Computed values

Within r2SCAN+U, CoRb2Te3O12 (P4332) is found to have a ΔE_f of -1.33 eV atom⁻¹.

Within r2SCAN, Ge9N10 (P63/m) is found to have a ΔE_f of -0.05 eV atom⁻¹.

Within r2SCAN, GaZnAsS (Pmm2) is found to have a ΔE_f of -0.69 eV atom⁻¹.

Within r2SCAN, B3 aluminum phosphide is found to have a ΔE_f of -0.74 eV atom⁻¹. In the lab, it shows a formation enthalpy of -39.8 kcal/mol, or -0.863 eV/atom (298 K).

Within r2SCAN+rVV10, ThY6CaCON6 (P4/mmm) is found to have a ΔE_f of -1.94 eV atom⁻¹.

ordered In0.5Ga0.5As (Pna21) was studied in r2SCAN+rVV10, where its ΔE_f equals -0.38 eV atom⁻¹.

Within r2SCAN+D4, TaSe2Br2 (C2/m) is found to have a ΔE_f of -0.83 eV atom⁻¹.

Within r2SCAN, Ba2Ag2NiO2Se2 (I4/mmm) is found to have a ΔE_f of -1.47 eV atom⁻¹.